{"compound": "amorphous InGaZnO4", "system": "In atom (bonded to 6 O at 2.12 to 2.59 Å), quenched, defect-free, sample ID 7", "method": "LAK on r2SCAN geometries", "remark": "such values missed their lab check, which had only other elements; a learned potential made the glass", "¹¹⁵In quadrupolar coupling constant C_Q [MHz]": -183}
{"compound": "amorphous In-Ga-Zn-O (In:Ga:Zn = 1:1:4)", "system": "In atom (bonded to 6 O; 2.58 Å from the defect) at interstitial H (charge +1; as a hydroxyl; nearest metals Zn at 2.5 Å, Zn at 2.5 Å, In at 2.6 Å, Zn at 2.7 Å and In at 2.7 Å)", "method": "r²SCAN", "remark": "such values missed their lab check, which had only other elements; a learned potential made the glass; includes a lasting rearrangement of the glass", "¹¹⁵In quadrupolar coupling constant C_Q [MHz]": 243, "quadrupole asymmetry parameter η": 0.20}
{"compound": "amorphous indium zinc oxide with an atomic In:Zn ratio of 5:1", "system": "In atom (bonded to 6 O; 3.88 Å from the defect) at an O vacancy holding one H (charge +1; as H on metal; the missing O was bonded to 4 In and 1 Zn; nearest metals Zn at 1.9 Å, In at 2.4 Å, In at 2.6 Å, In at 2.8 Å and In at 2.8 Å)", "method": "HSE06 on r2SCAN geometries", "remark": "such values missed their lab check, which had only other elements; a learned potential made the glass", "¹¹⁵In quadrupolar coupling constant C_Q [MHz]": 180}
{"compound": "amorphous In-Ga-Zn-O (In:Ga:Zn = 4:2:3)", "system": "In atom (bonded to 6 O; 3.80 Å from the defect) at an O vacancy (charge 0; the missing O was bonded to 3 In and 1 Zn; nearest metals In at 1.7 Å, In at 2.1 Å, Zn at 2.4 Å, In at 2.7 Å and Zn at 3.1 Å)", "method": "r²SCAN", "remark": "such values missed their lab check, which had only other elements; a learned potential made the glass; it may ionize in a larger cell", "¹¹⁵In quadrupolar coupling constant C_Q [MHz]": -122, "quadrupole asymmetry parameter η": 0.40}